DFT results

wurtzite AlN (P63mc), Ca on Al's site next to Ga on Al's site, charge 0, spin 1/2, about C1 symmetry, nucleus: Al with 4 N at 1.87 to 1.90 Å, 4.51 Å from the atom with the most spin
functional: r2SCAN on HSE06 geometries
²⁷Al C_Q: -2.29 MHz
spin-up minus spin-down electron count in the atom's Voronoi cell: 0.005 electrons

sapphire (aluminium oxide), Ge_Al-La_Al complex, charge +2, spin 1/2, about C1 symmetry, nucleus: Al with 6 O at 1.78 to 2.24 Å, 2.24 Å from the atom with the most spin
functional: DD-PBE0 on HSE06 geometries
²⁷Al C_Q: -8.34 MHz
spin-up minus spin-down electron count in the atom's Voronoi cell: -0.007 electrons